crystal; case; functional; effective coordination of W atoms; d_mean(W), bond length [Å]; effective coordination of Hf atoms; d_mean(Hf), bond length [Å]; effective coordination of O atoms; d_mean(O), bond length [Å]
charge-compensated W-doped monoclinic HfO2 (P21/c) with W on 6.25% of the metal sites and metal vacancies on 3.12% of the metal sites; no applied stress, one SQS realization with cell contents Hf29W2O64; r²SCAN+rVV10; 5.4; 1.930; 6.7; 2.123; 3.3; 2.107